Formula & Space group & Case & Functional & Remark & Result \\
\hline
Cl_i in a-In-Ga-Zn-O (In:Ga:Zn = 1:1:4) & - & site-averaged value & DD-PBE0 + transition-state theory with r2SCAN prefactors & a learned potential made the glass; not checked against measurements; a lower hop is often missed; one hop doesn't show how mobile it is & log10(rate/s⁻¹) of the lowest-barrier Cl hop to a new site, q = -1, T = 100 °C -8.8; log10(rate/s⁻¹) of the lowest-barrier Cl hop to a new site, q = -1, T = 250 °C -2.8; log10(rate/s⁻¹) of the lowest-barrier Cl hop to a new site, q = -1, T = 400 °C 0.5 \\
gaseous ZnHEt & - & name: ethylhydridozinc & binary-encounter-Bethe (BEB) theory on G0W0 levels//ωB97X-D3(BJ) & not checked against measurements & ionization rate constant K_iz for Maxwellian electrons at T_e = 2 eV 2.5e-16 m³/s; ionization rate constant K_iz for Maxwellian electrons at T_e = 3 eV 2e-15 m³/s; ionization rate constant K_iz for Maxwellian electrons at T_e = 5 eV 1.3e-14 m³/s; ionization rate constant K_iz for Maxwellian electrons at T_e = 10 eV 6.7e-14 m³/s \\
As-doped β-Ga2O3 (C2/m, 1.67% of Ga sites substituted, 6.3×10²⁰ cm⁻³) & - & periodic array of neutral dopants, site beside 6 O, at the undoped r2SCAN lattice, a competing form, moved to the site beside 4 O, site symmetry m & DFT (r2SCAN) & not checked against measurements & energy relative to the preferred form with site symmetry m 0.18 eV; mean bond distance between the arsenic atom and its first neighbours 1.937 angstrom; shortest As nearest-neighbor distance 1.811 angstrom; largest distance from As to a nearest neighbor 2.222 angstrom; As off-centering distance 0.25 angstrom \\
B4Co2Mo & Immm & (101)-oriented single crystal, current in the (101) plane at 90° to [010], completely diffuse boundary scattering at the surfaces & r2SCAN + a Boltzmann size-effect model & not checked against measurements; its bulk resistivity comes from a calculation that missed its lab check & 295 K resistivity of a square nanowire, 5 nm × 5 nm cross-section 65.1 micro-ohm cm; 295 K resistivity of a square nanowire, 10 nm × 10 nm cross-section 40.0 micro-ohm cm; 295 K resistivity of a square nanowire, 20 nm × 20 nm cross-section 27.2 micro-ohm cm \\
MoCl4 adsorbed on Si-terminated tetragonal MoSi2(112) precovered with 5.6 I per nm² & - & 1.24 nm² cell & RPBE//rev-vdW-DF2 & the same calculation in rev-vdW-DF2 missed its lab check on clean surfaces; the surface itself rearranges; the layer rearranges into a higher form than its reference, and a lower one may exist; it may split as it lands; the search may have missed a lower arrangement of the layer & adsorption energy penalty vs. the clean surface (positive = weaker binding) 3.36 eV \\
gaseous MeCp & - & name: methylcyclopentadienyl radical & binary-encounter-Bethe (BEB) theory on G0W0 levels//ωB97X-D3(BJ) & not checked against measurements & electron-impact total ionization cross section (TICS) at 10 eV 0.533 Å²; electron-impact total ionization cross section (TICS) at 12 eV 1.15 Å²; electron-impact total ionization cross section (TICS) at 15 eV 2.66 Å²; electron-impact total ionization cross section (TICS) at 20 eV 5.89 Å²; electron-impact total ionization cross section (TICS) at 30 eV 10.6 Å²; electron-impact total ionization cross section (TICS) at 50 eV 14.4 Å² \\
Mo((CH3)3CN)2Cl2 adsorbed on Mo(110) precovered with 14.3 Zn per nm² & - & lateral cell area: 1.75 nm² & rev-vdW-DF2 & an adsorbed state may be short-lived & maximum Mo-Cl bond length within the adsorbate 2.79 angstrom \\
gaseous NiH(GeH3)Cl2 & - & - & ωB97M-V//ωB97X-D3(BJ) & spin-contaminated; a species has a lower, rearranged form & ground-state spin multiplicity 1 \\
gaseous Zn(Me-amd)2 & - & name: bis(N,N'-dimethylacetamidinato)zinc & binary-encounter-Bethe (BEB) theory on G0W0 levels//ωB97X-D3(BJ) & not checked against measurements & electron-impact total ionization cross section (TICS) at 8 eV 0.213 Å²; electron-impact total ionization cross section (TICS) at 10 eV 1.13 Å²; electron-impact total ionization cross section (TICS) at 12 eV 2.63 Å²; electron-impact total ionization cross section (TICS) at 15 eV 5.73 Å²; electron-impact total ionization cross section (TICS) at 20 eV 12.8 Å²; electron-impact total ionization cross section (TICS) at 30 eV 23.1 Å² \\
a-In–Ga–Zn–O with cation ratio In:Ga:Zn = 5:1:6 & - & H atom (neighbours Zn at 1.64 Å (which has 3 O), In at 2.02 Å (4 O); nearest O at 2.71 and 2.77 Å) at interstitial H (charge -1; as H on metal; nearest metals Zn at 1.6 Å, In at 2.0 Å, In at 3.3 Å, In at 3.3 Å and Zn at 3.4 Å) & DFT (r2SCAN) & such values missed their lab check, which had only other elements; a learned potential made the glass; usually not the lowest form at this charge & NQCC C_Q for ²H 0.045 MHz; electric field gradient asymmetry parameter 0.60 \\
the gas-phase ligand exchange RhCl3 + SiH3N(CH3)2 → Rh(N(CH3)2)Cl2 + SiH3Cl & - & - & ωB97M-V//ωB97X-D3(BJ) & not checked against measurements; a ground state's spin is unsure & ΔH‡(298 K) relative to separated reactants on the triplet surface -61.8 kJ/mol \\
polar o-Hf0.5Zr0.5O2 co-doped with cation-site Sc (3.12%) and anion-site F (1.56%) & - & unstressed, a single quasi-random Zr16Hf15ScO63F supercell, uniform P reversal in which polar and spacer layers trade places & DFT (r2SCAN) & not checked against measurements & energy difference between the reversed and initial states at fixed dopant positions 16.0 meV per formula unit; ½ΔP on switching, c-axis component 50.9 μC cm⁻² \\
α-alumina & - & Zr–Zr complex (Zr_Al–Zr_Al), charge +1, spin 1/2, about D3 symmetry, nucleus: Al with 6 O at 1.83 to 2.01 Å, 3.51 Å from the atom with the most spin, mean of 6 alike & DD-PBE0 on HSE06 geometries & - & e²qQ/h of ²⁷Al -3.78 MHz; net spin within the atom's Voronoi cell 0.001 electrons \\
heavily doped Si (Fd-3m) with Be substituting for 0.781% of the host atoms (3.9×10²⁰ cm⁻³) & - & neutral dopants arranged periodically, fixed undoped r2SCAN cell, without spin-orbit interaction & TASK on r2SCAN geometries & not checked against measurements & doping-induced valence band edge shift (aligned at the host cores) 0.160 eV; spectral weight retained by the valence band edge 87 %; fraction of the valence band edge state on beryllium 4.2 %; CBM energy of the doped crystal relative to the pristine CBM, after alignment at the host cores 0.053 eV; unfolded spectral weight of the conduction band minimum 99 %; CBM weight on Be 0.2 % \\
O vacancy near the interface of HfO2/SiO2 on the (110) surface of Si & - & first SiO2/HfO2 interface (no. 2), 0.3 Å into the amorphous SiO2, site bonded to 1 Hf + 1 Si & HISS & one site in one model; one charge is only metastable; includes a wider rearrangement of the stack; not converged with the cell's size; the same calculation in HSE06 missed its lab check & E(+2/+1) − E_V, with E_V of Si 2.22 eV; E(+2/0) − E_V, with E_V of Si 1.48 eV \\
H + Si(CH3)4 → H2 + Si(CH2)(CH3)3 (abstraction, gas phase) & - & - & r2SCAN-D4//ωB97X-D3(BJ) & - & enthalpy change from reactants to products at 298 K -23.0 kJ/mol \\
tungsten & Pm-3n & Cl diffusing interstitially & DFT (r2SCAN) & not checked against measurements & migration barrier for 3D diffusion without ZPE correction 1.02 eV; E_m (3D diffusion, with ZPE) 1.00 eV \\
Re diffusion along the coincidence interface of Rh(111) with Al-terminated α-Al2O3(0001) & - & 3:1 heterointerface supercell, azimuthal angle 30°, misfit strain of -2.2% and -2.2% accommodated in Al2O3 & DFT (PBEsol) & the same calculation in r2SCAN missed its lab check; an idealized interface; the cell's two interfaces act on each other across the thin layer & migration barrier of the Re_Rh–V_Rh complex in the [-101] direction 3.23 eV; migration barrier of the Re_Rh–V_Rh complex in the [1-21] direction 3.23 eV \\
bare Pt(111) & - & ordered monolayer of the phosphonic acid C11H25O4P (R-PO(OH)2 → RPO3H* + ½ H2, R = 11-hydroxyundecyl), 3.75 molecules per nm², 1 per cell & optB88-vdW on rev-vdW-DF2 geometries & not checked against measurements; noisy by about 0.05 eV & work function of the bare surface 6.00 eV \\
zinc-blende GaP & F-43m & As on Ga's site, net spin 1 μB at charge +1 and 0 μB at charge 0 & DFT (r2SCAN) & such energies were too low in their lab check & vertical PL energy, conduction band electron captured by the defect at q = +1 0.82 eV; vertical defect-to-conduction-band transition energy, initial charge 0 1.15 eV; E_em for hole capture at q = 0 (vertical, if radiative) 0.70 eV; vertical photoionization energy for hole emission from charge state +1 1.02 eV \\
a-In-Ga-O (cation ratio In:Ga = 1:2) & - & O atom (neighbours Ga at 1.94 Å (which has 5 O), In at 2.20 Å (6 O), In at 2.22 Å (5 O), In at 2.46 Å (5 O); 1.55 Å from the defect) at an O vacancy (charge 0; the missing O was bonded to 2 In and 1 Ga; nearest metals Ga at 1.6 Å, In at 1.7 Å, In at 2.7 Å, In at 2.9 Å and Ga at 3.4 Å), broadened by 1 eV, energy scale aligned to the experimental peak of ZnO & r2SCAN with half a core hole & such values missed their lab check; a learned potential made the glass & oxygen K-edge absorption peak energy (5th of 5 peaks) 545.5 eV \\
zinc blende Zn0.67Mg0.33O doped with Ce on 2.08% of cation sites, charge-compensated by cation vacancies on 2.08% of cation sites & - & cell and ions relaxed to zero stress, single Zn30Mg16CeO48 SQS cell & HSE06 on r2SCAN+rVV10 geometries & not checked against measurements & E − E_wz 35.2 meV per formula unit \\
rhombohedral bismuth selenide & R-3m & O atom occupying a Se lattice site (O_Se), Wyckoff 6c, CN = 3 (Bi), d_avg = 2.85 Å & DD-RSH-CAM & a lower state may be missing; this method missed its lab check & only thermodynamically stable charge state 0.00 e \\
perovskite BaTiO3 with 1 Ga for Ti and 1 interstitial H in 8 formula units & - & lowest arrangement found, stress-free, space group P1, pseudocubic axes a ≤ b ≤ c, single domain at 0 K and fixed strain & DFT (LDA) & the same calculation in r2SCAN+rVV10 missed its lab check; the cell is polar, so this may be a frozen ferroelectric's response & average static dielectric constant 104; total (electronic + ionic) dielectric constant along a 199; static permittivity ε_b 68.2; static relative permittivity along the c axis 45.7 \\
GaN(10-10) terminated by Ga–NH2 and N–H groups (one per surface Ga and N, respectively) & - & reaction N-GaMe2* + N → N-GaMe(CH2)* + NH (hydrogen abstraction by a radical; following N-H* + GaMe3 → N-GaMe2* + CH4; the grafted Ga is bonded to one N and one NH2 of the surface), lateral cell size 0.99 nm² & rev-vdW-DF2//r2SCAN+rVV10 & not checked against measurements; no other adsorption site was searched & pre-reaction adsorption energy (negative = energetically favorable) -0.10 eV \\
amorphous In-Zn oxide (In:Zn = 2:1) & - & O atom (bonded to 3 In; 3.13 Å from the defect) at interstitial H (charge +1; as a hydroxyl; nearest metals Zn at 2.3 Å, In at 2.6 Å, In at 2.7 Å, In at 2.8 Å and In at 3.0 Å) & DFT (r2SCAN) & such values missed their lab check; a learned potential made the glass & C_Q(¹⁷O) 4.89 MHz; electric field gradient asymmetry parameter 0.63 \\
N2O adsorbed at the a-HfO2 surface with an F density of 6.7 per nm² & - & molecularly adsorbed at 0.84 per nm² & r2SCAN+rVV10 & one small patch, and a learned potential made the glass; the surface is metastable, as it has a lower form & shortest O_ads–Hf_surf bond distance 2.43 angstrom; largest-magnitude change in N-O bond length on adsorption (signed) 0.015 angstrom; largest adsorption-induced change in N-N bond length -0.010 angstrom \\
reaction Cu(P(CH3)3)(acac)* → Cu(acac)* + P(CH3)3* on Al-terminated θ-CuAl2(001) precovered with 1.6 acac per nm² & - & 1.83 nm² cell, acac: acetylacetonate & r2SCAN+rVV10//rev-vdW-DF2 & the same calculation in rev-vdW-DF2 missed its lab check on clean surfaces' barriers; the saddle has no imaginary mode on a rigid slab; the surface itself rearranges; the clean surface's value is doubtful & TS energy shift, covered minus clean surface, gas-referenced -0.03 eV \\
free-standing ZrO2 slab (parent phase: polar orthorhombic Pca21, orientation: (011), cation layers: 8) & - & polar axis along c, 4 H2O adsorbed on each surface and 1 H⁺ transferred from the positive to the negative surface per 38 Å² cell & r2SCAN+rVV10 & not checked against measurements; the bare film is only metastable; some molecules are loosely bound and turn easily; sensitive to the arrangement of H & ionization potential change ΔI compared with the bare slab (bulk valence band top to vacuum level, both faces averaged) 0.19 eV \\
a-In–Ga–Zn–O with cation ratio In:Ga:Zn = 1:4:1 & - & O atom (of a hydroxyl; neighbours Ga at 1.85 Å (which has 5 O), Zn at 1.94 Å (4 O); H at 0.989 Å; 0.99 Å from the defect) at an O vacancy holding two H (charge +2; as one H on metal and a hydroxyl; the missing O was bonded to 3 Ga and 1 Zn; nearest metals Ga at 1.8 Å, Ga at 2.0 Å, Ga at 2.4 Å, Zn at 2.7 Å and Ga at 3.5 Å) & LAK ΔSCF on r2SCAN geometries & a learned potential made the glass; without the cell's charged background, about 0.2 eV higher per unit of positive charge & ΔE_B(O 1s) with respect to the pristine-film O average 1.01 eV \\
slab of Pca2_1 Hf0.5Zr0.5O2(111) in contact on both sides with the (111) surface of short-circuited platinum electrodes & - & 6 cation planes thick, ordered alloy, fcc Pt strained to fit the film, abrupt single-domain model, polarization counted from cubic fluorite, with 1 O removed for each outermost cation at its top interface, at the bottom electrode & r2SCAN+rVV10 & this method missed its lab check; an electrode reconstructed; includes any change in the interface's bonding & change in electron barrier height on polarisation reversal (pointing away from the electrode minus towards it) -0.20 eV; screening length λ_eff -0.030 angstrom \\
amorphous HfO2 film on a monolayer of WS2 & - & Hf atom (bonded to 1 F at 1.91 Å and 6 O at 2.00 to 2.70 Å; bonded to the added F; 3.2 Å into the amorphous HfO2 from the interface) at an O dangling bond (backed by one Hf) with F in place of the O (charge 0; 1.5 Å into the amorphous HfO2 from the interface) in a stack & HSE06 ΔSCF on HSE06+D3(BJ) geometries & atoms' shifts narrowly missed their lab check; one small model of the interface; the frozen core made Hf's shifts 21% too large in test molecules & Hf 4f chemical shift from the average binding energy in the bulk-like region of the amorphous HfO2 in the absence of the defect 0.33 eV \\